Ta2Nb5Fe (Pbam, #55)
functional: r²SCAN
maximum local spin magnetic moment μ_spin within a sphere: 2.02 μ_B
mean spin splitting ⟨ΔE_s⟩ of the filled bands (topmost 1 eV): 0.023 eV
avg. spin splitting (CBM to CBM + 1 eV): 0.028 eV
stabilization energy of the best altermagnetic state over the best competing magnetic state: 3.3 meV per magnetic atom